Si–O bond cleavage by HCl in the low-k organosilicate cluster model Si(OSiH3)2(CH3)-OSiH3 in aqueous solution (direct mechanism with no adduct intermediate, 3 additional explicit waters, preformed etchant complex at 1 mol/L) was studied in PBE0-D3(BJ)/SMD//B3LYP-D4 (remark: this method missed its lab check; the change with temperature is unreliable), where its log10 of the Eyring rate per bond in s⁻¹ (80 °C, 1 mol/L of preassociated etchant) equals -3.0.
Within RPBE//rev-vdW-DF2, the reaction Al(CH3CH(CH2)CH3)3(g) + Co(acac)2(g) → CoAl(s) + 3 CH3C(CH2)CH3(g) + 2 CH3CCH(g) + 4 CO(g) + 9/2 H2(g) (acac: acetylacetonate) (remark: this method missed its lab check, putting depositions too far uphill) is found to have an electronic reaction energy of 8.01 eV, a reaction free energy with each gas at 1 bar (200 °C) of -1.69 eV, a reaction free energy with each gas at 1 bar (300 °C) of -3.40 eV and a reaction free energy with each gas at 1 bar (400 °C) of -5.11 eV.
NH3 adsorbed on the hydroxylated bixbyite In2O3 (111) surface (3.4 bridging OH nm⁻²) (non-dissociative adsorption, θ = 0.56 nm⁻²) was studied in ωB97M-V//r2SCAN+rVV10 (remark: not checked against measurements), where its adsorption energy (negative if bound) equals -1.08 eV.
Al(Mo) in dimolybdenum carbide in Pbcn was studied in optB86b-vdW on r2SCAN geometries (remark: not checked against measurements), where its solution energy (against bulk Al and bulk Mo) equals 0.47 eV.
A random atom in amorphous multicomponent oxide with In, Ga and Zn cations in a mole ratio of 3:1:2 (in the absence of defects) was studied in LAK ΔSCF on r2SCAN geometries (remark: not checked against measurements; a learned potential made the glass), where its core-level Ga 2p binding-energy shift (relative to its element's mean in the defect-free film, mean over 14 sites) equals -0.03 eV, its core-level Ga 2p binding-energy shift (relative to its element's mean in the defect-free film, lowest of 14 sites) equals -0.30 eV, its core-level Ga 2p binding-energy shift (relative to its element's mean in the defect-free film, highest of 14 sites) equals 0.30 eV, its scatter (1σ) of the core-level Ga 2p binding-energy shift (over 14 sites) equals 0.17 eV, its core-level Ga 2p binding-energy shift (relative to its element's mean in the defect-free film, mean over the 9 sites where it's bonded to 4 O) equals 0.02 eV and its core-level Ga 2p binding-energy shift (relative to its element's mean in the defect-free film, mean over the 5 sites where it's bonded to 5 O) equals -0.11 eV.
the ferroelectric orthorhombic phase of HfO2 with 12.5% Si on cation sites, the dopants filling neighbouring cation layers perpendicular to [100] one after another (stress-free conditions, Hf28Si4O64 computational cell, 32 formula units reversing polarization by the lowest-barrier unconstrained path located) was studied in PBEsol (remark: not checked against measurements; the saddle is unconfirmed), where its switching barrier equals 36.9 meV per formula unit.
Within r2SCAN+rVV10, polar orthorhombic (Pca21) Hf0.5Zr0.5O2 with Ca on 3.12% of the cation sites and compensating vacancies on 1.56% of the O sites (in-plane cell vectors of the polar phase's (111) plane scaled by -1% biaxial strain, own orientation of lowest energy, one special quasi-random Zr16Hf15CaO63 cell) is found to have an effective coordination number of Ca of 5.9, a mean bond length of Ca of 2.289 Å, an effective coordination number of Hf of 6.7, a mean bond length of Hf of 2.122 Å, an effective coordination number of Zr of 6.7 and a mean bond length of Zr of 2.137 Å.
Within LAK on r2SCAN geometries, a Zn atom (bonded to 5 O; 3.90 Å from the defect) at an O vacancy holding one H (charge -1; as H on metal; the missing O was bonded to 1 Ga and 3 Zn; nearest metals Zn at 2.0 Å, Ga at 2.2 Å, Zn at 2.5 Å, Zn at 2.5 Å and Zn at 2.7 Å) in a-InGaZnO4 at a low density of 5.53 g/cm³ (remark: such values missed their lab check; a learned potential made the glass; it may ionize in a larger cell; metals trap two of the electrons, and in HSE06 such forms are almost never as stable as charge +1) is found to have a quadrupole coupling C_Q of ⁶⁷Zn of -27.5 MHz.
Within harmonic transition-state theory on r2SCAN+rVV10//rev-vdW-DF2, the H-transfer step from adsorbed CH3CH2CH2C to the Ir(211) surface, CH3CH2CH2C* → CH2CH2CH2C* + H* (remark: the same calculation in rev-vdW-DF2 missed its lab check on barriers) is found to have a log10 of the forward rate constant in s⁻¹ (200 °C) of 10.9, a log10 of the forward rate constant in s⁻¹ (300 °C) of 11.1, a log10 of the forward rate constant in s⁻¹ (400 °C) of 11.3 and a log10 of the backward rate constant in s⁻¹ (300 °C, per site at unit coverages) of 3.5.
Cu(Al) in aluminum antimonide (defect charge of -2) was studied in PBEsol (remark: its small supercell probably lowers the symmetry), where its distance from Cu to Sb (the 4 nearest Sb) equals 2.52 Å and its stretching force constant between Cu and Sb (the 4 nearest Sb) equals 4.2 eV/Å².
the reaction Ta((CH3)3CN)(N(CH3)2)2* → Ta((CH3)3CN)(N(CH3)2)* + N(CH3)2* on Al-terminated Al3Ta(110) was studied in rev-vdW-DF2, where its Ta-N distance in the transition state (breaking bond) equals 3.29 Å, its magnitude of the transition state's imaginary frequency (rigid slab) equals 90 cm-1, its net Bader charge on the adsorbate in the transition state equals -2.04 e and its zero-point correction to the forward barrier equals -0.05 eV.
Within ωB97M-V//ωB97X-D3(BJ), the gas-phase DEA reaction HfF2Cl2 + e⁻ → HfFCl2⁻ + F (remark: not checked against measurements) is found to have a thermochemical threshold energy at 0 K of 5.54 eV.
the third transition state in the aqueous cleavage of the Si-N bond of Si(NH2)2(OH)-NHSiH3 (a cluster model of silicon nitride) by water (helped by F⁻) (3 further explicit waters, etchant at 1 mol/L, associative path; at this point: H transfer) was studied in B3LYP-D4/C-PCM, where its Si-N distance (bond to the leaving group) equals 1.910 Å and its magnitude of the imaginary frequency equals 967 cm-1.
Within PBE0-D3(BJ), gaseous Hf(nBu)(NMe2)3 is found to have a Hf-C distance (centre to ligand) of 2.247 Å, a Hf-N distance (centre to ligand) of 2.024 Å, an intrinsic atomic orbital charge on the central Hf of 1.35 e and a Bader charge on the central Hf of 2.38 e.
Within PBE0-D3(BJ), gaseous La(iPr-fmd)3 (iPr-fmd: N,N'-diisopropylformamidinato) is found to have a dipole moment of 0.01 D, a HOMO energy of -5.71 eV, a computed HOMO-LUMO gap of 5.50 eV, a zero-point energy of 1694.4 kJ/mol, a standard entropy at 298 K of 937 J/(mol K) and a harmonic wavenumber of the strongest infrared band of 1632 cm-1.
release of N,N'-dimethylacetamidinate from adsorbed Al(Me-amd)(CH3)2 as Me-amd*, leaving Al(CH3)2*, on Al/Ni-terminated NiAl(110) (Me-amd: N,N'-dimethylacetamidinate) was studied in harmonic transition-state theory on rev-vdW-DF2 (remark: this method missed its lab check on barriers), where its log10 of the forward rate constant in s⁻¹ (200 °C) equals 10.2, its log10 of the forward rate constant in s⁻¹ (300 °C) equals 10.8, its log10 of the forward rate constant in s⁻¹ (400 °C) equals 11.2, its log10 of the backward rate constant in s⁻¹ (300 °C, per site at unit coverages) equals 9.6 and its log10 of the reaction probability per collision from the gas (300 °C) equals 0.0.